DFT results

B11 TiAg in P4/nmm, +1.2% shear strain between [100] and [001] | r²SCAN | average nearest-neighbor distance: 2.841 Å | d_min(Ag–first shell): 2.900 Å | largest Ag–ligand distance in the first coordination shell: 2.943 Å
AlTi3Co4 in Im-3m, on the lattice of Co4Ti3Fe | r²SCAN | average nearest-neighbor distance: 2.555 Å | mean Al-site bond distance (CN = 8): 2.555 Å
InBaSiH in P3m1, on the lattice of BaInGeH | HSE06 | average nearest-neighbor distance: 2.319 Å | mean Si-site bond distance (CN = 3): 2.680 Å
MnSe2 in P-3m1, on the lattice of MnS2 | r2SCAN+rVV10 | average nearest-neighbor distance: 2.430 Å | mean Se-site bond distance (CN = 3): 2.430 Å
Sn2Se3 in R-3m, on the lattice of Sn2Te3 | r2SCAN+rVV10 | average nearest-neighbor distance: 2.827 Å | average distance from the Se site to the atoms in its nearest-neighbour shell: 2.883 Å
half-Heusler SnPdZr, +2% biaxial strain in the (111) plane, other dimensions held | r²SCAN | average nearest-neighbor distance: 2.764 Å | d_min(Zr–first shell): 2.761 Å | largest Zr–ligand distance in the first coordination shell: 2.801 Å
GaInLi2Ag4 in Cmmm, on the lattice of Ag4Zn2InGa | r²SCAN | average nearest-neighbor distance: 2.855 Å | mean Li-site bond distance (CN = 12): 2.890 Å
SnCdS2 in Pm, on the lattice of SnGeS2 | r2SCAN+rVV10 | average nearest-neighbor distance: 2.543 Å | mean Cd-site bond distance (CN = 3): 2.628 Å
In2O3 in C2/m, +3% uniaxial strain along [100], other dimensions held | HSE06 | average nearest-neighbor distance: 2.142 Å | d_min(In–first shell): 2.116 Å | largest In–ligand distance in the first coordination shell: 2.528 Å
wurtzite MgTe in P63mc, +4.5% shear strain between [11-20] and [1-100] | r²SCAN | average nearest-neighbor distance: 2.791 Å | d_min(Te–first shell): 2.791 Å | largest Te–ligand distance in the first coordination shell: 2.809 Å
CoNiO2 in R-3m, on the lattice of PtCoO2 | r²SCAN | average nearest-neighbor distance: 1.929 Å | mean Ni-site bond distance (CN = 2): 1.939 Å
V3IrGeSi3 in R3, on the lattice of Co3IrGeSi3 | r²SCAN | average nearest-neighbor distance: 2.323 Å | mean V-site bond distance (CN = 13): 2.587 Å
Cu2EuSrAs2 in P-3m1, on the lattice of SrCaCu2As2 | PBEsol | average nearest-neighbor distance: 2.651 Å | mean Eu-site bond distance (CN = 12): 3.093 Å
MgCdTe2 in P-4m2, +2.4% biaxial strain in the (001) plane, other dimensions held | r²SCAN | average nearest-neighbor distance: 2.853 Å | d_min(Cd–first shell): 2.886 Å | largest Cd–ligand distance in the first coordination shell: 2.886 Å
Cu2AgZn in P4/mmm, on the lattice of Pd2AgZn | r²SCAN | average nearest-neighbor distance: 2.652 Å | mean Cu-site bond distance (CN = 13): 2.812 Å
TaYN2O in Fmm2, on the lattice of LaTaN2O | HSE06 | average nearest-neighbor distance: 2.067 Å | mean Y-site bond distance (CN = 8): 2.657 Å